Relaxed structures from a DFT study of a vacancy of Ga next to interstitial H in InGaAs2 (P-4m2); In and Ga in alternate (001) planes (the real alloy is mostly random)

They can include metastable forms, forms that only their symmetry keeps from distorting, and reference structures, such as a clean host or a free molecule. Many lattices were held, and may come from another functional. Learned potentials proposed many of the starting structures, and made any amorphous part.

A supercell with the defect (32 As, 15 Ga, 1 H and 16 In atoms, charge -2), relaxed in r2SCAN:
64
Lattice="8.306 -8.306 0 8.306 8.306 0 0 0 11.8449" pbc="T T T"
In 8.281 -8.147 0.07
In 8.293 -4.243 0.082
In 4.178 0.16 0.069
In 4.166 4.064 0.082
As 8.312 -2.078 1.599
As 12.453 -2.077 1.598
As 4.158 -2.038 1.575
As 8.329 2.087 1.579
As 12.435 2.087 1.579
As 8.301 6.267 1.574
As 8.437 -6.2 1.779
As 4.021 2.106 1.779
Ga 6.261 -6.219 2.854
Ga 6.198 2.087 2.854
Ga 10.383 6.117 2.917
Ga 10.383 -2.184 3.03
Ga 6.23 -2.095 2.964
Ga 10.382 2.028 2.951
Ga 6.229 6.21 2.964
H 2.076 0.929 3.585
As 10.383 -4.379 4.121
As 6.238 -4.174 4.319
As 6.248 0.016 4.292
As 10.382 -0.038 4.31
As 14.516 0.016 4.292
As 6.222 4.132 4.319
As 10.383 4.089 4.324
As 2.076 -0.281 4.487
In 8.424 -4.109 5.813
In 12.343 -4.108 5.814
In 4.171 -4.131 5.914
In 8.311 0.001 5.916
In 12.453 0.002 5.915
In 8.289 4.174 5.914
In 4.229 0.033 5.96
In 16.535 0.033 5.96
As 8.315 -6.165 7.505
As 4.164 -2.065 7.536
As 8.309 -2.093 7.507
As 12.456 -2.091 7.507
As 4.144 2.142 7.505
As 8.306 2.087 7.512
As 12.459 2.088 7.512
As 8.295 6.241 7.536
Ga 6.237 -6.228 8.877
Ga 6.248 -2.091 8.892
Ga 10.382 -2.108 8.887
Ga 14.517 -2.091 8.892
Ga 2.077 -2.036 8.906
Ga 2.077 2.076 8.902
Ga 6.222 2.078 8.877
Ga 10.383 2.069 8.882
As 6.217 -0.007 10.24
As 10.382 -0.017 10.24
As 14.549 -0.007 10.24
As 10.383 4.162 10.234
As 6.248 -4.161 10.258
As 10.382 -4.165 10.292
As 2.077 0.019 10.296
As 6.211 4.145 10.258
In 4.156 -4.125 11.84
In 8.299 -0.003 11.843
In 12.467 -0.002 11.842
In 8.303 4.18 11.839

A supercell with the defect (32 As, 15 Ga, 1 H and 16 In atoms, charge -2), relaxed in HSE06:
64
Lattice="8.306 -8.306 0 8.306 8.306 0 0 0 11.8449" pbc="T T T"
In 8.28 -8.148 0.068
In 8.292 -4.244 0.083
In 4.179 0.159 0.068
In 4.166 4.062 0.082
As 8.313 -2.078 1.594
As 12.452 -2.077 1.594
As 4.159 -2.037 1.571
As 8.329 2.086 1.577
As 12.435 2.086 1.577
As 8.3 6.268 1.571
As 8.441 -6.201 1.777
As 4.018 2.106 1.777
Ga 6.262 -6.22 2.854
Ga 6.197 2.086 2.855
Ga 10.382 6.121 2.917
Ga 10.383 -2.184 3.03
Ga 6.231 -2.094 2.963
Ga 10.382 2.031 2.954
Ga 6.228 6.212 2.963
H 2.076 0.941 3.592
As 10.385 -4.385 4.118
As 6.239 -4.172 4.321
As 6.248 0.015 4.299
As 10.383 -0.038 4.315
As 14.517 0.016 4.298
As 6.222 4.133 4.321
As 10.383 4.093 4.33
As 2.076 -0.274 4.49
In 8.426 -4.111 5.809
In 12.343 -4.109 5.811
In 4.173 -4.131 5.912
In 8.312 -0.001 5.916
In 12.453 0.002 5.917
In 8.287 4.173 5.913
In 4.228 0.03 5.961
In 16.536 0.028 5.961
As 8.313 -6.166 7.499
As 4.164 -2.067 7.533
As 8.31 -2.094 7.501
As 12.455 -2.092 7.502
As 4.146 2.141 7.5
As 8.305 2.087 7.508
As 12.459 2.09 7.508
As 8.295 6.238 7.534
Ga 6.236 -6.227 8.878
Ga 6.249 -2.092 8.891
Ga 10.382 -2.108 8.887
Ga 14.516 -2.092 8.892
Ga 2.077 -2.04 8.907
Ga 2.076 2.075 8.899
Ga 6.222 2.078 8.878
Ga 10.382 2.07 8.88
As 6.218 -0.006 10.244
As 10.383 -0.015 10.243
As 14.547 -0.006 10.243
As 10.382 4.16 10.24
As 6.246 -4.161 10.264
As 10.382 -4.166 10.295
As 2.077 0.019 10.298
As 6.212 4.145 10.264
In 4.155 -4.127 11.842
In 8.3 -0.003 11.842
In 12.466 -0.003 11.842
In 8.304 4.179 11.842

A supercell with the defect (32 As, 15 Ga, 1 H and 16 In atoms, charge -2), relaxed in PBEsol:
64
Lattice="8.306 -8.306 0 8.306 8.306 0 0 0 11.8449" pbc="T T T"
In 4.154 -4.116 -0.001
In 8.286 -8.119 0.083
In 8.294 -4.241 0.084
In 4.174 0.186 0.083
In 4.164 4.064 0.084
As 8.309 -2.073 1.595
As 12.457 -2.072 1.595
As 4.158 -2.023 1.575
As 8.324 2.092 1.578
As 12.44 2.091 1.578
As 8.301 6.284 1.574
As 8.476 -6.175 1.817
As 3.983 2.131 1.817
Ga 6.268 -6.215 2.855
Ga 10.382 2.015 2.95
Ga 6.191 2.091 2.855
Ga 10.382 6.115 2.916
Ga 10.383 -2.208 3.014
Ga 6.228 -2.096 2.965
Ga 6.232 6.21 2.965
H 2.076 0.95 3.581
As 10.384 -4.444 4.061
As 6.238 -4.173 4.322
As 10.381 -0.063 4.302
As 6.248 0.019 4.29
As 14.516 0.019 4.291
As 6.221 4.133 4.322
As 10.383 4.081 4.323
As 2.076 -0.283 4.493
In 8.441 -4.114 5.79
In 12.325 -4.113 5.792
In 4.169 -4.13 5.916
In 8.313 0 5.914
In 12.45 0.001 5.912
In 8.292 4.175 5.916
In 4.232 0.033 5.964
In 16.532 0.033 5.965
As 8.318 -6.155 7.5
As 4.165 -2.065 7.539
As 8.312 -2.101 7.497
As 12.453 -2.099 7.496
As 8.306 2.086 7.512
As 12.458 2.087 7.511
As 4.142 2.151 7.501
As 8.294 6.24 7.54
Ga 6.238 -6.232 8.874
Ga 6.251 -2.098 8.892
Ga 10.383 -2.111 8.882
Ga 2.077 -2.035 8.912
Ga 2.077 2.073 8.899
Ga 6.221 2.074 8.875
Ga 10.383 2.067 8.883
Ga 6.208 6.208 8.892
As 6.208 -0.007 10.244
As 10.383 -0.02 10.24
As 14.558 -0.007 10.243
As 10.382 4.161 10.236
As 6.248 -4.168 10.263
As 10.382 -4.167 10.293
As 2.077 0.026 10.305
As 6.21 4.138 10.263
In 8.296 0.003 11.838
In 12.471 0.003 11.837
In 8.304 4.191 11.843

A supercell with the defect (32 As, 15 Ga, 1 H and 16 In atoms, charge -2), relaxed in RPBE:
64
Lattice="8.306 -8.306 0 8.306 8.306 0 0 0 11.8449" pbc="T T T"
In 8.286 -8.102 0.09
In 8.3 -4.254 0.095
In 4.174 0.203 0.088
In 4.158 4.053 0.094
As 8.308 -2.074 1.594
As 12.456 -2.074 1.593
As 4.161 -2.017 1.568
As 8.32 2.092 1.579
As 12.445 2.091 1.578
As 8.298 6.289 1.569
As 8.516 -6.178 1.846
As 3.943 2.128 1.843
Ga 6.282 -6.21 2.85
Ga 6.176 2.097 2.849
Ga 10.382 6.112 2.906
Ga 10.382 -2.231 3.012
Ga 6.227 -2.097 2.966
Ga 10.383 1.999 2.953
Ga 6.232 6.209 2.966
H 2.077 0.94 3.575
As 10.383 -4.485 4.037
As 6.24 -4.173 4.325
As 10.382 -0.084 4.301
As 6.248 0.023 4.285
As 14.516 0.023 4.285
As 6.22 4.133 4.324
As 10.384 4.075 4.317
As 2.076 -0.282 4.488
In 8.455 -4.105 5.781
In 12.311 -4.105 5.782
In 4.167 -4.12 5.916
In 8.311 0.005 5.911
In 12.453 0.005 5.912
In 8.294 4.185 5.914
In 4.234 0.047 5.964
In 16.529 0.046 5.963
As 8.318 -6.142 7.499
As 4.164 -2.057 7.542
As 8.312 -2.098 7.496
As 12.453 -2.098 7.496
As 8.308 2.091 7.508
As 12.457 2.091 7.509
As 4.141 2.164 7.5
As 8.295 6.248 7.54
Ga 6.237 -6.232 8.871
Ga 6.251 -2.103 8.896
Ga 10.382 -2.11 8.883
Ga 2.076 -2.031 8.914
Ga 2.076 2.072 8.9
Ga 6.222 2.074 8.871
Ga 10.382 2.066 8.882
Ga 6.209 6.203 8.896
As 6.204 -0.006 10.241
As 10.382 -0.019 10.239
As 14.562 -0.006 10.242
As 10.383 4.161 10.233
As 6.253 -4.174 10.268
As 10.382 -4.166 10.293
As 2.076 0.026 10.309
As 6.206 4.132 10.267
In 4.154 -4.114 11.843
In 8.294 0.003 11.837
In 12.472 0.003 11.835
In 8.306 4.192 11.843
